Crystal	Symmetry	System	Method	Result
orthorhombic B₆Ta₅	Cmmm	dilute Co impurity	r²SCAN	heat of solution of Co 0.88 eV; heat of solution of Co at saturation 1.14 eV; change of volume by one atom of Co 7.1 Å³
monoclinic CN₂Ti₈	C2/m	dilute Co impurity	r²SCAN	heat of solution of Co 0.73 eV; heat of solution of Co at saturation 1.54 eV; change of volume by one atom of Co 5.9 Å³
orthorhombic ordered TiGe₀.₅Si₁.₅	C222₁	dilute Co impurity	GGA-PBEsol	heat of solution of Co 0.23 eV; heat of solution of Co at saturation 1.53 eV; change of volume by one atom of Co -6.0 Å³
hexagonal Pt₂Si₃	P6₃/mmc	dilute Co impurity	r²SCAN	heat of solution of Co -0.98 eV; heat of solution of Co at saturation 0.26 eV; change of volume by one atom of Co -7.9 Å³; binding energy of Co with a vacancy -0.42 eV
monoclinic Hf₄InN	P2/m	dilute Co impurity	r²SCAN	heat of solution of Co 0.57 eV; heat of solution of Co at saturation 1.39 eV; change of volume by one atom of Co -7.5 Å³
monoclinic C₅Ti₆	C2/m	dilute Co impurity	r²SCAN	heat of solution of Co 2.51 eV; heat of solution of Co at saturation 2.51 eV; change of volume by one atom of Co -3.8 Å³
monoclinic C₃Ti₅Zr	C2/m	dilute Co impurity	r²SCAN	heat of solution of Co 0.78 eV; heat of solution of Co at saturation 1.60 eV; change of volume by one atom of Co 10.1 Å³
monoclinic Nb₂Ti	C2/m	dilute Co impurity	r²SCAN	heat of solution of Co -0.29 eV; heat of solution of Co at saturation 0.52 eV; change of volume by one atom of Co -8.1 Å³
rhombohedral Hf₅N₄	R3̄m	dilute Co impurity	r²SCAN	heat of solution of Co 1.07 eV; heat of solution of Co at saturation 1.54 eV; change of volume by one atom of Co 10.3 Å³
monoclinic B₃V	C2/m	dilute Co impurity	r²SCAN	heat of solution of Co 0.56 eV; heat of solution of Co at saturation 1.24 eV; change of volume by one atom of Co -1.4 Å³
YZrRu2	P4/mmm	dilute Co solute	r²SCAN	heat of solution of Co 0.31 eV; heat of solution of Co at saturation 0.39 eV; change of volume by one atom of Co -0.6 Å³
Hf6N	P-31m	dilute Co solute	r²SCAN	heat of solution of Co 1.33 eV; heat of solution of Co at saturation 2.15 eV; change of volume by one atom of Co 10.1 Å³
TiNb5C6	C2/m	dilute Co solute	r²SCAN	heat of solution of Co 2.39 eV; heat of solution of Co at saturation 2.39 eV; change of volume by one atom of Co -0.6 Å³